Task: estimate the PBEsol result for Ru incorporated on the Ti sublattice (Ru_Ti) in hexagonal titanium diboride (substitution level 1/8).
Answer: substitution energy 3.61 eV

Q: What does PET-OMat-S (machine-learned potential) give for Hf incorporated on the Zr sublattice (Hf_Zr) in monoclinic WTa2Zr2C5 (space group C2/m, #12) (substitution level 1/6)?
A: The substitution energy is -0.13 eV.